DFT results

Rb2AcYSe4 [P2/m] by hybrid DFT (HSE06) -> calculated minimum vertical band gap 3.006 eV
hexagonal ZnSe by PET-OMat-S (machine-learned potential) -> lattice thermal conductivity (κxx + κyy + κzz)/3 at 300 K 14.14 W/(m K), lattice thermal conductivity κ⊥ (normal to c) at 300 K 13.91 W/(m K), c-axis component of the lattice thermal conductivity tensor at 300 K 14.61 W/(m K), average lattice thermal conductivity of the isotopically pure crystal at 300 K 14.85 W/(m K); vs measured: ZnSe (F-43m): thermal conductivity = 0.19 W/(cm K) (300 K, lattice part); ZnSe (cubic, F-43m): thermal conductivity = 18 W/(m K) (single crystal); ZnSe (sphalerite, F-43m): thermal conductivity = 19 W/(m K)
ThNBr [P4/nmm], -1.5% isotropic strain within the (001) plane by DFT (LDA) (remark: doubtful: it relaxed to a cell whose proportions differ from the given one's by over 8%) -> ΔE vs. the undeformed cell 4.814 meV/atom, ⟨σ∥⟩ (tension positive) -2.532 GPa
Cd2Si2P3Bi [C2] by hybrid DFT (HSE06) -> calculated minimum vertical band gap 1.181 eV
W2MoS5Se [Cm] by rVV10 -> calculated minimum vertical band gap 1.442 eV
Zr2MoPd [Fm-3m] by DFT (LDA) -> incompressibility 176 GPa
GaAlN2 [P-4m2] by SG4 -> cell volume per atom 10.9 Å3/atom
GePbSi3C4Sn [P1] by DFT-PBEsol -> calculated band gap 0.83 eV
AgC2N3 [Pnma], +2% isotropic strain within the (001) plane by DFT (r2SCAN) -> longest C–X distance (X = first-shell neighbor) 1.288 Å
FeCu2Sn4 [I4/mmm] by hybrid DFT (HSE06) -> cell volume per atom 18.8 Å3/atom
MgLa2HfO6 [R-3] by DFT (LDA) (remark: doubtful: it includes the strain energy of another functional's geometry) -> enthalpy of formation -3.75 eV atom⁻¹
HfTiGe4 [Amm2], +1.2% isotropic strain within the (001) plane by HISS+SOC -> cell volume per atom 16.9 Å3/atom
SrAgP [P-6m2] by rSCAN -> average DOS within approximately ±0.2 eV of the Fermi level 0.120 states/eV per atom
Al3GaSe2S2 [Pm] by PET-OMat-S+D3(BJ) (machine-learned potential) -> Hill-averaged shear modulus GH 18.28 GPa, VRH-averaged elastic modulus E 45.86 GPa, ω_max(Γ) of the simulation cell 461.8 cm-1, mixing energy relative to Ga2SeS and Al2SeS in the P2/m structure -9.927 meV/atom, polycrystalline Poisson's ratio ν (Hill average) 0.254
Ni2Ge [P63/mmc], -1% isotropic strain within the (0001) plane by MS-PBEl -> cell volume per atom 11.3 Å3/atom
ScAlN2 [P-4m2], 6 GPa by r2SCANh -> calculated band gap 3.18 eV
In5P2AsN2 [R3m] by r2SCAN+SOC -> average DOS within approximately ±0.2 eV of the Fermi level 0.068 states/eV per atom
MgCdZn4Se2Te4 [C222], +2.4% [100]/[010] shear strain by DFT-PBEsol (remark: doubtful) -> static dielectric constant ε0 10.9
CdHgZn3Se5 [R3m] by DFT (r2SCAN) -> cell volume per atom 25.2 Å3/atom
LaNi2PO [Cmcm] by PBEsol+DMFT -> largest screened d-shell local moment in the paramagnetic phase 0.103 μB, largest instantaneous d-shell magnetic moment 1.016 μB, quasiparticle mass enhancement 1.384
Cu2CdSnS2Se2 [C2], +0.75% isotropic strain within the (001) plane by DFT (r2SCAN) -> longest S–X distance (X = first-shell neighbor) 2.563 Å, strain along the (001) plane normal -0.837 %
NiC2N2SeS [Cm] by r2SCAN+SOC -> calculated band gap 1.01 eV
KNbO3 [Amm2], +1.6% (010) biaxial strain, out-of-plane dimension fixed by r2SCAN+D3(BJ)-ATM -> ΔE vs. the undeformed cell 7.458 meV/atom, ⟨σ∥⟩ (tension positive) 5.529 GPa
Nb9Fe2Ru [C2/m] by DFT (r2SCAN) -> cell volume per atom 16.2 Å3/atom